Q: What does DFT (LDA) give for Nb₃TiTa₂ in R-3m, #166?
A: The N(E) within ~0.2 eV of E_F is 1.105 states/eV per atom.

Task: estimate the DFT-r2SCAN result for TaGa₂AsO₈ in Cmmm, #65.
Answer: V/N 10.2 Å3/atom

Task: estimate the r²SCAN+SOC result for NbZrSb in I4/mmm, #139.
Answer: N(E) within ~0.2 eV of E_F 0.535 states/eV per atom

Task: estimate the rVV10 result for GeSnS3Te in P3m1 (-1% biaxial strain in the (0001) plane).
Answer: theoretical E_gap 0.00 eV

Task: estimate the GAM result for HfYSb in I4/mmm, #139.
Answer: V/N 25.0 Å3/atom

Q: What does vdW-DF-C09 give for Lu₄N₂TeSSe in Cm, #8?
A: The reciprocal of the direction-averaged inverse hole effective mass is 0.375 m_0.

Q: What does DFT (LDA) give for PtAgSrSi₂ in I-4m2, #119?
A: The V/N is 18.3 Å3/atom.

Q: What does PBEsol+D3 give for LaF₂Cl in R-3m, #166?
A: The V/N is 17.9 Å3/atom.

Q: What does DFT-PBEsol give for ZnNiCoZr in F-43m, #216 (under uniaxial strain of -0.5% in the [111] direction)?
A: The frequency of the lowest Γ-point optical mode (negative values denote imaginary frequencies) is 159.3 cm-1.

Q: What does PET-OMat-S (machine-learned potential) give for TiNb₃C₂Ge₂ in P3m1, #156?
A: The frequency of the lowest Γ-point optical mode (negative values denote imaginary frequencies) is 96.21 cm-1.

Q: What does DFT-PBEsol give for MgCoSb in F-43m, #216?
A: The frequency of the lowest Γ-point optical mode (negative values denote imaginary frequencies) is 192.4 cm-1, the electron-phonon coupling parameter is 0.317 and the electron MFP at 300 K is 7.671 nm.

Task: estimate the DFT (LDA) result for InSrO₆I in P312, #149 (remark: doubtful: it includes the strain energy of another functional's geometry).
Answer: E_form -1.81 eV per atom

Q: What does PET-OMat-S (machine-learned potential) give for TaCuIr₂ in Fm-3m, #225?
A: The V/N is 14.9 Å3/atom.

Q: What does DFT-PBEsol give for Pb₂MgS₂Se in I4/mmm, #139?
A: The elastic constant C13 is 21.48 GPa, the elastic constant C33 is 121.0 GPa, the elastic constant C44 is 6.79 GPa and the ν (Hill average) is 0.332.

Q: What does MS-B86bl give for LuY₃B₄ in Cm, #8?
A: The N(E) within ~0.2 eV of E_F is 0.624 states/eV per atom.

Q: What does DFT-r2SCAN give for orthorhombic WP (remark: without LO-TO splitting)?
A: The highest-frequency Γ mode without LO–TO splitting is 427 cm-1.

Task: estimate the PET-MAD-S 1.6 (machine-learned potential) result for PtV₅ in Cmmm, #65.
Answer: E_form -0.26 eV per atom

Q: What does GFN1-xTB (tight binding) give for In₅P₂As₂Sb in I-4m2, #119?
A: The V/N is 28.6 Å3/atom.

Q: What does SCAN+rVV10 give for AlGa₅As₄Sb₂ in Pmm2, #25?
A: The V/N is 24.5 Å3/atom.

Task: estimate the DFT-r2SCAN result for SnSi₂CGe₂ in I-4m2, #119.
Answer: V/N 19.1 Å3/atom

Q: What does DFT-HSE06 give for Sn3SeTe2 in P3m1?
A: The theoretical E_g (direct) is 0.354 eV.

Task: estimate the DFT (LDA) result for W2CuAl in Pmmm.
Answer: V/N 14.1 Å3/atom

Q: What does PET-MAD-S 1.6 (machine-learned potential) give for In₃AlN₂PAs in P1, #1 (under uniaxial strain of -2% in the [001] direction) (remark: without LO-TO splitting)?
A: The highest-frequency Γ mode without LO–TO splitting is 649 cm-1.

Task: estimate the PET-OMAD-S+D3(BJ) (machine-learned potential) result for InAlSc₂YN₅ in Cm, #8.
Answer: Θ_D (elastic) 685.9 K